First-principles data

* Ir(CH₂CHCH₂)₃ on CO-precovered Ir(111) (5.6 CO/nm²), simulation cell of 1.61 nm² in the surface plane: r2SCAN+rVV10//rev-vdW-DF2 (remark: the same calculation in rev-vdW-DF2 missed its lab check on clean surfaces; it binds differently on the clean surface) change in adsorbate binding energy from the clean surface (positive = weakened, negative = strengthened) 0.12 eV
* atomic O coadsorbed with 3.0 preadsorbed (CH₃)₃CN per nm² on Mo(321), simulation cell of 1.67 nm² in the surface plane: rev-vdW-DF2 (remark: this method missed its lab check on clean surfaces; the layer has a lower arrangement that the search missed; the search may have missed a lower arrangement of the layer; the clean surface's cell may differ in width) change in adsorbate binding energy from the clean surface (positive = weakened, negative = strengthened) 0.02 eV
* CH₃CH₂I/Ru(0001) precovered with dmpd at a density of 1.3 nm⁻², 1.59 nm² cell, dmpd: 2,4-dimethylpentadienyl: optB88-vdW//rev-vdW-DF2 (remark: the same calculation in rev-vdW-DF2 missed its lab check on clean surfaces; the clean surface's cell may differ in width) change in adsorbate binding energy from the clean surface (positive = weakened, negative = strengthened) 0.10 eV
* Rh(C2H4)2(acac) adsorbed on Rh(211) precovered with 7.9 NH per nm², 1.78 nm² cell, acac: acetylacetonate: rev-vdW-DF2 (remark: this method missed its lab check on clean surfaces; it binds differently on the clean surface) change in adsorbate binding energy from the clean surface (positive = weakened, negative = strengthened) 1.52 eV